Formula, Space group, Theory, Result
nickel gallium boride Ni7GaB2, "I4/mmm, #139", r²SCAN, Ni–B nearest-neighbor distance 2.08 Å; Ni–Ga nearest-neighbor distance 2.43 Å
Dy2Cu(SO4)2(TeO3)2, "P-1, #2", r2SCAN+U, EFG tensor eigenvalue Vzz for Cu -18.5 ×10²¹ V/m²; ηQ(Cu) 0.42; magnitude of CQ(Cu) 98.7 MHz; Cu NQR frequency ν_NQR (highest line) 50.7 MHz; EFG tensor eigenvalue Vzz for Te -49.4 ×10²¹ V/m²; ηQ(Te) 0.19
C12H16N6O10, "P-1, #2", r2SCAN + spin-orbit coupling, magnitude of the valence-band spin splitting 0.00 meV; k-linear spin-splitting coefficient of the valence band 0.00 eV Å; spin splitting of the conduction band 0.00 meV; conduction-band spin-splitting coefficient α 0.00 eV Å
SrCuP, P63/mmc, r²SCAN, absorption cross section per unit volume of a small sphere in water from 400 to 700 nm 9.5 μm²/μm³; absorption cross section per unit volume of a small sphere in water from 700 to 1350 nm 0.12 μm²/μm³
Ba5Si3, P4/ncc, r²SCAN, DOS(EF) 0.36 per eV per atom
NiV2O4(SeO3)2, "P-1, #2", r2SCAN+U shifted to the HSE06 gap, refractive index at 589 nm in a direction 45° from the a axis 2.18; RI at 589 nm (21° from the c axis) 2.43; index of refraction at 32° to the b-axis for a wavelength of 589 nm 2.48
Mn-Pd-Cu compound MnPd5Cu6, "Immm, #71", r²SCAN, volume per atom 13.3 Å^3/atom
CdInVF6, C2, r2SCAN+U shifted to the HSE06 gap, "energy at which direct absorption first reaches 1 per micrometre 3.35 eV; computed E_onset − Eg 0.12 eV; energy at which direct absorption first reaches 10 per micrometre 5.24 eV; linear absorption coefficient (direct transitions, 589 nm) 0.00 per μm; ideal PCE at 0.5 μm absorber thickness (direct transitions only) 1.4 %"
α-tungsten monocarbide, -, r²SCAN, imaginary part of the dielectric constant due to interband transitions at 3 eV 21; imaginary part of the dielectric constant due to interband transitions at 5 eV 16
Sc5NS4, "I4/m, #87", HSE06, computed band gap 0.00 eV
magnesium vanadium oxide MgV4O10, "P-1, #2", r2SCAN+U, heat of formation -2.48 eV/atom
barium lanthanum titanium oxide Ba3LaTi2O9, "P-3m1, #164", r²SCAN, DOS(EF) 0.35 per eV per atom
scandium titanium gallium carbide Sc2TiGaC, "P4/mmm, #123", r²SCAN, plasma frequency 2.95 eV; root mean square (RMS) electron velocity on the Fermi surface 3.50 ×10⁵ m/s; ρ0 × λ 19.9 ×10⁻¹⁶ Ω m²; minimum plasma energy ħω_p 2.82 eV; largest principal value of ωp 3.20 eV; figure of merit ρλ along the optimal transport axis 17.3 ×10⁻¹⁶ Ω m²
manganese palladium copper antimonide Mn2PdCuSb2, "R3m, #160", r²SCAN, EFG tensor eigenvalue Vzz for Pd 0.75 ×10²¹ V/m²; ηQ(Pd) 0.00; magnitude of CQ(Pd) 11.9 MHz; Pd NQR frequency ν_NQR (highest line) 3.58 MHz; EFG tensor eigenvalue Vzz for Cu -0.67 ×10²¹ V/m²; ηQ(Cu) 0.00
barium neodymium protactinium arsenide Ba2NdPaAs4, "P2/m, #10", r2SCAN+rVV10, electron DOS mass mde 0.49 m0; effective density of states in the conduction band at room temperature 8.6e+18 per cm³; splitting between the lowest and second-lowest conduction bands 0.06 eV; mh* 0.35 m0; valence-band density-of-states effective mass 0.39 m0; Nv at room temperature 6.1e+18 per cm³
calcium yttrium selenide Ca2YSe3, "P-3m1, #164", r2SCAN+rVV10, imaginary part of the dielectric constant due to interband transitions at 0.5 eV 0.01; imaginary part of the dielectric constant due to interband transitions at 0.75 eV 0.03; imaginary part of the dielectric constant due to interband transitions at 1 eV 13; imaginary part of the dielectric constant due to interband transitions at 1.25 eV 7.7; imaginary part of the dielectric constant due to interband transitions at 1.5 eV 2.9; imaginary part of the dielectric constant due to interband transitions at 2 eV 0.70
sodium lithium bromide Na2LiBr3, "Immm, #71", r2SCAN+rVV10, distance to the convex hull 13 meV per atom; cohesion energy 3.15 eV/atom; ρ_calc 3.39 g/cm³
yttrium gallium germanide Y12Ga9Ge11, "Amm2, #38", r²SCAN, mean Y Bader volume 16.3 Å^3; mean Ga Bader volume 21.8 Å^3; mean Ge Bader volume 25.0 Å^3
Mg-Ti-Pt compound Mg2TiPt3, "P4/mmm, #123", r²SCAN, heat of formation -0.94 eV/atom
LiC5H3O4N2·H2O, "P1, #1", r2SCAN+rVV10 shifted to the HSE06 gap, index of refraction at 53° to the b-axis for a wavelength of 589 nm 1.45; refractive index at 589 nm in a direction 37° from the a axis 1.79; RI at 589 nm (27° from the c axis) 1.99
samarium titanium antimonide Sm3TiSb5, "P63/mcm, #193", r2SCAN+rVV10, unscreened Drude ħω_p 3.30 eV; minimum unscreened plasma energy over polarizations 2.14 eV; lowest plasmon energy 15.46 eV; solar energy absorption of an opaque layer 47 %; visible transmittance T_vis at a film thickness of 10 nm 24 %; hyperbolic spectral bandwidth Δ(ħω) 0.00 eV
C18H16N2O2, "P-1, #2", r2SCAN+rVV10, C 2p orbital occupancy per atom 2.8; normalized first moment of the occupied C 2p projected density of states about the VBM -5.18 eV; H 1s orbital occupancy per atom 0.7; normalized first moment of the occupied H 1s projected density of states about the VBM -6.33 eV; O 2p orbital occupancy per atom 4.7; normalized first moment of the occupied O 2p projected density of states about the VBM -4.69 eV
magnesium nickel arsenide Mg3Ni7As4, "C2/m, #12", r²SCAN, C44 43.6 GPa; C55 44.4 GPa; C66 43.5 GPa; C15 -4.2 GPa; C25 -10.9 GPa; C35 8.3 GPa
yttrium plutonium fluoride YPu2F8, "C2/m, #12", r²SCAN, volume per atom 16.9 Å^3/atom
barium gold telluride Ba2AuTe3, "Cmcm, #63", HSE06, computed band gap 0.00 eV
NbO(N2H6)F5·H2O, Pnma, r2SCAN+rVV10, computed lowest direct bandgap 5.35 eV
Fr2LiAlAs2, Ibam, r2SCAN+rVV10, average Bader charge of Fr 0.68 e; average Bader charge of Li 0.87 e; average Bader charge of Al 1.96 e; average Bader charge of As -2.10 e
CaSn2S3, I4/mmm, r²SCAN, distance to the convex hull 75 meV per atom; cohesion energy 3.98 eV/atom; ρ_calc 4.27 g/cm³; energy of formation including the spin-orbit interaction -1.062 eV/atom
KBe2B3O7, C2/c, r2SCAN shifted to the HSE06 gap, "energy at which direct absorption first reaches 1 per micrometre 8.04 eV; computed E_onset − Eg 0.68 eV; energy at which direct absorption first reaches 10 per micrometre 8.70 eV; linear absorption coefficient (direct transitions, 589 nm) 0.00 per μm; ideal PCE at 0.5 μm absorber thickness (direct transitions only) 0.0 %"
Ce2(CN2)NCl, "Cmmm, #65", r²SCAN, VBM offset between the two spin channels 1.96 eV; opposite-spin conduction band edge above the CBM 0.11 eV
barium uranium oxide Ba4U3O10, "C2, #5", r2SCAN+U, VBM offset between the two spin channels 3.07 eV; opposite-spin conduction band edge above the CBM 0.16 eV
RbLa(SO4)2, "P2/c, #13", r²SCAN, EFG tensor eigenvalue Vzz for Rb -3.15 ×10²¹ V/m²; ηQ(Rb) 0.71; magnitude of CQ(Rb) 10.2 MHz; Rb NQR frequency ν_NQR (highest line) 5.50 MHz; EFG tensor eigenvalue Vzz for La -6.87 ×10²¹ V/m²; ηQ(La) 0.71